Calculated properties

Within r²SCAN+rVV10, Tl4SrI6 (space group P4/mnc) is found to have a bulk modulus of 17 GPa.
cubic TlBa2VO6 (space group Fm-3m) was studied in r2SCAN, where its electron effective mass equals 0.33 m_e.
Within r²SCAN+D4, YHSe (space group P-6m2) is found to have a formation energy of -1.7 eV/atom.
Within HSE06, monoclinic PdPt2S6 (space group P21/c) is found to have a formation energy of -0.4 eV/atom.
cubic CaCdIn6 (space group Fm-3m) (wavelength: 532, thickness: 10) was studied in PBEsol, where its least plasma energy over polarisations equals 7.50 eV, its reflectance at 532 nm equals 87 %, its plasmonic quality −ε1/ε2 at 532 nm equals 2.84, its lightness L* equals 95, its redness a* equals -1 and its yellowness b* equals 4.
Within PBE, tetragonal Li3Mo2Al5 (space group P4/mmm) is found to have a volume of 15 Å³/atom.
ferroelectric lithium tantalate was studied in HSE06 with spin-orbit coupling, where its spin splitting at the conduction edge in HSE06 equals 13 meV, its band gap with spin-orbit coupling in HSE06 equals 5.26 eV, its spin splitting at the valence edge in HSE06 equals 9 meV, its Rashba coefficient of the conduction edge in HSE06 equals 0.30 eV Å, its excess of the least direct gap over the band gap with spin-orbit coupling in HSE06 equals 0.03 eV and its valley splitting of the valence edge in HSE06 equals 9 meV. In experiments on LiTaO3 (R3c), the band gap is 4.8 eV.
rhombohedral CeZr2N4 (space group R-3m) was studied in r2SCAN, where its electronic permittivity equals 10.48, its lowest optical vibration equals 95 cm⁻¹, its highest vibration at Γ, with the longitudinal shift equals 691 cm⁻¹, its largest principal refractive index equals 3.29 and its largest principal Born charge of Zr equals 5.20 e.